First-principles data

We ran LDA on monoclinic OsIrS4 (space group P2/m, No. 10) (at 1 GPa) and found that its DOS near EF (about ±0.2 eV) is 0.891 states/eV per atom.

When tetragonal SnPbO2 (space group P4mm, No. 99) (-1.5% biaxial strain parallel to (001)) is calculated with r²SCAN+rVV10, the atomic volume is 18.1 Å³/atom.

When cubic Laves phase SrIr2 (-3.6% strain along [111], no Poisson relaxation) is calculated with PBE, the DOS near EF (about ±0.2 eV) is 1.010 states/eV per atom, the E_strain is 19.87 meV atom⁻¹ and the uniaxial tensile stress (negative in compression) is -9.413 GPa.

We ran r²SCAN on LiTaTeO6 (space group Imma) and found that its atomic volume is 14.9 Å³/atom.